DFT results

SiBiTe3, sheet by LDA -> CBM depth below vacuum 4.27 eV
orthorhombic La2Ni3Au4 [Fmmm] by LDA -> mean density of states in a window of roughly ±0.4 eV centred on EF 0.557 states/eV per atom
MgPb2S2Se [P-3m1] by HSE -> V/N 24.4 Å³/atom
orthorhombic ZnGaNO [Pca2_1], P_{N} defect, substitution level 1/8 by r²SCAN -> substitution energy E_sub 1.68 eV
hexagonal perovskite Ba5Ta4O15, Re_{Ta} defect (3-fold site), substitution level 1/4 by MVS -> total spin magnetic moment of the cell 2.011 μ_B, maximum spin magnetic moment on a single atom 1.396 μ_B
K2NiF4-type Ba2ZrO4, Gd_{Zr} defect, substitution level 1/5 by GGA-PBEsol -> lattice parameter a 4.225 Å, lattice parameter c 13.24 Å, average bond length at the dopant site (6 nearest neighbors) 2.198 Å, lattice volume change on a per-atom basis 1.894 %
HfZrSnN [P-6m2], neutral Hf vacancy, 32-atom cell by HSE -> mean density of states in a window of roughly ±0.4 eV centred on EF 0.335 states/eV per atom
tetragonal Ta4Ru(110) surface [I4/m], 15.3 Å thick film by r²SCAN -> ⟨dNN⟩ 2.734 Å, film thickness measured between the outermost atomic centers 13.99 Å, shortest interatomic distance d_min 2.616 Å